DFT results

formula & space group & system & method & remark & result \\
\hline
Cs4Cu2SbBi & Amm2 & neutral Cs vacancy (16-fold site), 32-atom cell, from the pure elements & HSE06 & doubtful: it includes the strain energy of another functional's geometry & formation energy 1.42 eV \\
Sb$_2$AsS$_2$ & C2/m & Bi incorporated on the As sublattice (Bi$_{As}$), on 1 of 6 sublattice sites & PET-OMat-S+D3(BJ) (machine-learned potential) & - & substitution energy 0.30 eV \\